At the harmonic transition-state theory on RPBE//rev-vdW-DF2 level, the reaction of adsorbed H₂ with adsorbed F to give adsorbed HF and adsorbed H on Mo(110) pre-covered with 7.1 F atoms per nm² (surface cell area 1.12 nm²) (remark: the layer rearranges into a higher form than its reference, and a lower one may exist) shows a log10 of the forward rate constant in s⁻¹ (200 °C, per site at unit coverages) of 5.3, a log10 of the forward rate constant in s⁻¹ (300 °C, per site at unit coverages) of 6.5 and a log10 of the forward rate constant in s⁻¹ (400 °C, per site at unit coverages) of 7.4.
At the harmonic transition-state theory on r2SCAN+rVV10//rev-vdW-DF2 level, the step from cyclo[CCH(O)CHCHCHCH]* and O* (initial state) to cyclo[CCCH(O)CHCHCH]* and OH* (final state) on the Ru(101̄1) facet (remark: the same calculation in rev-vdW-DF2 missed its lab check on barriers) shows a log10 of the forward rate constant in s⁻¹ (200 °C, per site at unit coverages) of -3.3, a log10 of the forward rate constant in s⁻¹ (300 °C, per site at unit coverages) of -0.5, a log10 of the forward rate constant in s⁻¹ (400 °C, per site at unit coverages) of 1.5 and a log10 of the backward rate constant in s⁻¹ (300 °C, per site at unit coverages) of 3.6.
At the harmonic transition-state theory on optB88-vdW//rev-vdW-DF2 level, CH₃NHC* → CH₃NC* + H* on Ir(111) (remark: the same calculation in rev-vdW-DF2 missed its lab check on barriers) shows a log10 of the forward rate constant in s⁻¹ (200 °C) of -0.5, a log10 of the forward rate constant in s⁻¹ (300 °C) of 1.6, a log10 of the forward rate constant in s⁻¹ (400 °C) of 3.2 and a log10 of the backward rate constant in s⁻¹ (300 °C, per site at unit coverages) of 2.3.
At the harmonic transition-state theory on rev-vdW-DF2 level, SiH₂Cl₂* → SiHCl₂* + H* on Si-terminated C54-TiSi₂(111) with preadsorbed N(CH₃)₂ at 3.7 nm⁻² (surface cell area 1.36 nm²) (remark: this method missed its lab check on clean surfaces' barriers; an adsorbed state may be short-lived; it may split as it lands; the layer rearranges into a higher form than its reference, and a lower one may exist) shows a log10 of the forward rate constant in s⁻¹ (200 °C) of 8.4, a log10 of the forward rate constant in s⁻¹ (300 °C) of 8.9 and a log10 of the forward rate constant in s⁻¹ (400 °C) of 9.3.